## trigonal Al2 As2 B1 P1 (space group P3m1), +1% biaxial strain in the (0001) plane
r²SCAN results
a: 3.796 angstrom
lattice parameter c: 9.344 angstrom
ρ_calc: 3.498 g/cm3
mean NN distance: 2.259 angstrom
minimum first-shell distance around Al: 2.362 angstrom
maximum distance from Al to its first-shell neighbors: 2.430 angstrom